clean W(110) vs. a-Si3N4 bearing 4.3 NH2/nm² and 4.3 NH/nm², initial uptake of bis(ethylbenzene)molybdenum after the inhibitor acetic acid (100 Pa; a full layer wherever it stays), at 10 Pa precursor by transition-state theory on optB88-vdW//r2SCAN+rVV10 (no better than guessing on published processes) (remark: r2SCAN+rVV10 missed its lab check on sticking probabilities; first steps on ideal surfaces, not a film's selectivity; one patch of a glass that a learned potential made; the slab has a lower form; this approach missed its lab check on selectivity; uptake on Si3N4 is rough; uptake on W(110) is rough) => log10 uptake rate on W(110) minus log10 uptake rate on Si3N4 at 150 °C 4.1, log10 uptake rate on W(110) minus log10 uptake rate on Si3N4 at 250 °C 3.3, log10 uptake rate on W(110) minus log10 uptake rate on Si3N4 at 350 °C 2.8
Si at the coincidence-site interface formed by joining Mo(110) to Ru(0001), area per solute 1.05 nm², surface cell ratio 15:16, relative rotation 24.7°, residual Ru strain 3% / 0.9% by r2SCAN meta-GGA (remark: this method missed its lab check; an idealized interface, with no sites tried inside the Ru) => solute-induced change in the work of separation per solute atom in the Rice-Wang model, solute on the Mo side after fracture (negative = embrittling) -0.59 eV, change in work of separation per unit area (solute on the Mo fracture surface) -0.09 J/m2
gas-phase electron-impact dissociative ionization Si(O)H(OH) + e⁻ → OH⁺ + Si(O)H + 2e⁻ by B2GP-PLYP-D3(BJ)//ωB97X-D3(BJ) (remark: not checked against measurements) => thermochemical threshold at 0 K 18.30 eV
one In atom on free-standing monolayer 1T-TiS2 with one S vacancy in the upper face, at the transition state for passing through by r2SCAN+rVV10 => out-of-plane position relative to the sheet center plane -2.27 Å, Bader charge of In 1.11 e, Hirshfeld spin moment of In 0.24 μ_B, net spin magnetization 3 μ_B, d_min(In–S) 2.40 Å, energy penalty for distorting the sheet 3.80 eV
slab model of the monoclinic HfO2 (111) surface (P21/c, free-standing, 5 cation layers), pristine surface by r2SCAN+rVV10 (remark: the same calculation in HSE06 missed its lab check; the k-mesh can miss a band edge) => ionisation energy from the bulk band edge (mean of both faces) 7.36 eV
Cu native-oxide surrogate, Cu2O(100) with 5.6 bridging OH per square nanometer, MoOCl4 adsorbed, 1.43 nm² of surface per supercell by transition-state theory on optB88-vdW//r2SCAN+rVV10 (remark: not checked against measurements; an electron probably moves on adsorption) => activation energy for molecular desorption from the Arrhenius equation at 250 °C 2.23 eV, log10 of the rate coefficient for molecular desorption in s⁻¹ at 150 °C -9.5, log10 of the rate coefficient for molecular desorption in s⁻¹ at 250 °C -4.4, log10 of the rate coefficient for molecular desorption in s⁻¹ at 350 °C -1.0, log10 of the rate coefficient for molecular desorption in s⁻¹ at 450 °C 1.5
α-quartz silicon dioxide (space group No. 154), rhenium-for-silicon substitution (Re_Si), net spin moment: 4 μB for charge -1, 3 μB for charge -2, metastable defect configuration for charge -1 by r2SCAN meta-GGA (remark: a lower electronic state was found; one vibration describes it poorly; such barriers missed their lab check, and real ones can be far lower) => height of the crossing point above the initial-state minimum in the configuration coordinate diagram, electron capture at q = -1 0.84 eV
amorphous In-Ga-Zn oxide (In:Ga:Zn = 1:3:6), Ga atom (neighbours O at 1.85, 1.86, 1.87 and 1.91 Å; nearest metal Zn at 2.83 Å; 4.55 Å from the defect) at an O vacancy (charge +1; the missing O was bonded to 1 In, 1 Ga and 2 Zn; nearest metals Zn at 1.8 Å, Zn at 1.9 Å, Ga at 2.3 Å, In at 2.5 Å and Zn at 2.8 Å) by r2SCAN meta-GGA (remark: a learned potential made the glass; this form is never the stable one in HSE06) => l = 0 component of the spin population in the atom's PAW augmentation sphere 0.002 electrons, l = 1 projected spin population in the atom's PAW augmentation sphere 0.002 electrons, d contribution to the atomic spin moment inside the PAW sphere 0.000 electrons
aqueous conversion of [Hf(C2H5NO2)(OH)2(H2O)3]²⁺ (distorted pentagonal bipyramidal, singlet, ligand bound by 2 carboxyl O, protonated at amine N) to [Hf(C2H5NO2)(OH)2(H2O)3]²⁺ (octahedral, singlet, ligand bound by 1 carboxyl O, protonated at amine N), ligand, in any protonation state: glycinate by PBE0-D3(BJ)/SMD//B3LYP-D4 with no outer waters (remark: not checked against measurements) => standard Gibbs free energy change at 25 °C -11.7 kJ mol⁻¹
reactant complex of the gas-phase reaction HfCp2Cl2 + Si(NH2)4 → Hf(NHSi(NH2)3)CpCl2 + CpH, singlet; second reactant: a molecular model of an amino group; surface modeled: silicon nitride by PW6B95-D3(BJ)//ωB97X-D3(BJ) (remark: not checked against measurements) => enthalpy minus the summed enthalpies of the isolated reactants, all at 298 K -35.6 kJ mol⁻¹
gaseous ZnCl(NiPr2)⁺, doublet, cation of: chloro(diisopropylamido)zinc by ωB97X-D3(BJ) => internuclear separation R(Zn–Cl) 2.054 Å, internuclear separation R(Zn–N) 1.906 Å, Cl-Zn-N bond angle 180 degrees
bare Ru(0001), (benzene)(1,3-cyclohexadiene)ruthenium adsorbed on a full inhibitor layer of (dimethylamino)trimethylsilane (bound by SiMe3(NMe2) → SiC5H14N* + ½ H2; 1.9 per nm²), 1.57 nm² cell by transition-state theory on optB88-vdW//r2SCAN+rVV10 (remark: not checked against measurements; with estimated vibrations) => activation energy for molecular desorption from the Arrhenius equation at 250 °C 0.66 eV, log10 of the rate coefficient for molecular desorption in s⁻¹ at 150 °C 10.0, log10 of the rate coefficient for molecular desorption in s⁻¹ at 250 °C 11.5, log10 of the rate coefficient for molecular desorption in s⁻¹ at 350 °C 12.5
clean Co(0001) surface, reaction Ru(tmm)(CO)3 → C7H5O3Ru* + H* (by C-H scission; Ru(tmm)(CO)3 = tricarbonyl(trimethylenemethane)ruthenium) at a full inhibitor layer of aniline (bound by aniline → C6H6N* + ½ H2; 2.0 per nm²), 1.47 nm² periodic slab, gas held at 10 Pa by transition-state theory on rev-vdW-DF2//r2SCAN+rVV10 (remark: not checked against measurements; from a constrained structure, not a true saddle; the inhibitors move aside, over an unknown barrier; the top may be a constrained point on the way into the layer; with estimated vibrations) => Arrhenius activation energy of the reaction from the adsorbed state at 250 °C 0.58 eV, log10 of the surface reaction rate constant relative to the adsorbed state, k in s⁻¹, T = 250 °C 6.4, log10(k_−1/s⁻¹) for the reverse step at 250 °C -8.6, log10 of the reactive sticking coefficient at 250 °C -8.6
thermal ALD of iridium from (ethylcyclopentadienyl)(1,5-cyclooctadiene)iridium and H2O2 on Ir(111), doses: 10 Pa for 2 s then 100 Pa for 10 s, with 5 s purges, cod: 1,5-cyclooctadiene by a mean-field microkinetic model on optB88-vdW//rev-vdW-DF2 (worse than guessing on published processes) (remark: this model missed its lab check; the model has no sink for the precursor's carbon, so any that stays limits growth; no growth of Ir, with solid IrO2 favoured; that may be false, as this functional puts deposition too far uphill) => net number of Ir atoms deposited per unit area per cycle at 200 °C 0.00 atoms/nm²
adsorbate-free AlAs(110), reaction P (adatom) + As (top layer) → P (top layer) + As (adatom) (an adatom's exchange into the top layer), slab model with a 1.36 nm² lateral cell by transition-state theory on rev-vdW-DF2//r2SCAN+rVV10 (remark: not checked against measurements; a lower path may exist) => log10 of k in 1/s for the activated step at a temperature of 400 °C 7.2, log10 of k in 1/s for the activated step at a temperature of 550 °C 8.2, log10 of k in 1/s for the activated step at a temperature of 700 °C 8.9
orthorhombic Hf0.5Zr0.5O2(100) on amorphous SiO2, Zr atom (bonded to 7 O at 2.02 to 2.31 Å; 2.2 Å from the defect's centre; 6.3 Å into the orthorhombic Hf0.5Zr0.5O2 from the interface) at an O vacancy (charge +2; 5.7 Å into the orthorhombic Hf0.5Zr0.5O2 from the interface) in a stack by PBEsol ΔSCF on HSE06 geometries (remark: atoms' shifts narrowly missed their lab check; one small model of the interface; the alloy is an ordered stand-in; atoms move off their sites; the defect has rebonded away from its first site) => core-level Zr 3d binding-energy shift (relative to the mean line inside the orthorhombic Hf0.5Zr0.5O2 without the defect) 0.40 eV, initial-state part of the Zr 3d shift (relative to the mean line inside the orthorhombic Hf0.5Zr0.5O2 without the defect) 0.44 eV, Zr 3d final-state shift relative to the mean line of the defect-free orthorhombic Hf0.5Zr0.5O2 interior -0.04 eV
CH2CHCC* → CHCHCC* + H* on Mo(110) by harmonic transition-state theory on optB88-vdW//rev-vdW-DF2 (remark: the same calculation in rev-vdW-DF2 missed its lab check on barriers) => decadic logarithm of the forward rate coefficient in s⁻¹ at 200 °C 8.5, decadic logarithm of the forward rate coefficient in s⁻¹ at 300 °C 9.4, decadic logarithm of the forward rate coefficient in s⁻¹ at 400 °C 10.0, base-10 logarithm of the per-site reverse rate constant in s⁻¹ at 300 °C and unit coverages 5.6
clean AlN(10-10), surface Al atom (bonded to 3 N, and to O of the adsorbate; level with the adsorbate-free surface's top heavy atom) beside intact adsorbed HCOOH, surface concentration Γ = 1.08 nm⁻² by r2SCAN+rVV10 (remark: at best metastable, as a reacted form is lower) => minimum bond distance r_min(Al–N) 1.86 Å, maximum Al–N bond length 1.92 Å, Al–O(ads) bond length 1.76 Å
Ti(NMe2)4 adsorbed on bare C54-TiSi2(001), molecular adsorption, coverage 0.64 nm⁻² by rev-vdW-DF2 (remark: not checked against measurements; partly dissociated, with a bond stretched by over 18%; the thin slab distorts; the surface is metastable, as it has a lower form) => Ead (negative values indicate attraction to the surface) -2.78 eV
α-AlF3(01-12) with one added AlF3 unit, reaction Al* + F* + SiH4(g) → AlH* + SiH3F(g) at the added Al atom (originally bonded to 5 F), 1.92 nm² cell by r2SCAN+rVV10 (remark: not checked against measurements) => ΔE of ligand uptake 0.60 eV
amorphous InGaZnO4 of low density (4.75 g/cm³), O atom (bonded to 2 In and 2 Zn at 2.10 to 2.37 Å), defect-free, quenched sample 2 by LAK on r2SCAN geometries (remark: such values missed their lab check; a learned potential made the glass) => ¹⁷O quadrupolar coupling constant C_Q -1.97 MHz
gaseous BiS, name: bismuth monosulfide by ωB97X-D3(BJ) => internuclear separation R(Bi–S) 2.262 Å
reaction [Ru(H2O)6]³⁺ + C3H6NO2⁻ ⇌ [Ru(C3H6NO2)(H2O)4]²⁺ + 2 H2O in aqueous solution, ligand, in any protonation state: L-alaninate by PBE0-D3(BJ)/SMD//B3LYP-D4 with 12 explicit outer waters (remark: the same calculation in ωB97M-V/SMD missed its lab check; the method's mean absolute error on like measurements is 2.2 log units) => binding constant expressed as log10 K at 25 °C 17.1
amorphous In-Ga-Zn oxide (In:Ga:Zn = 2:3:1), O atom (bonded to 1 In and 2 Ga; 2.58 Å from the defect) at an O vacancy (charge 0; the missing O was bonded to 2 In and 1 Ga; nearest metals In at 2.2 Å, In at 2.3 Å, Ga at 2.9 Å, In at 3.0 Å and Zn at 3.4 Å) by r2SCAN meta-GGA (remark: not checked against measurements; a learned potential made the glass; it may ionize in a larger cell; with the core hole its sign may differ) => initial-state O 1s binding energy relative to the average for oxygen in the defect-free film 0.70 eV, defect-induced initial-state shift in the O 1s binding energy of the same atom 0.13 eV